Calculated properties

[DD-PBE0 on HSE06 geometries] wurtzite AlN (P6_3mc), technetium substituting for aluminum (TcAl), charge -1, spin 5/2, about C3v symmetry, nucleus: Al with 4 N at 1.84 to 1.90 Å, 3.15 Å from the atom with the most spin, mean of 3 alike (remark: the isotropic part lacks core polarization): ²⁷Al Fermi contact coupling A_iso = 3.85 MHz, ²⁷Al dipolar hyperfine coupling b (A∥ = a_iso + 2b) = 0.55 MHz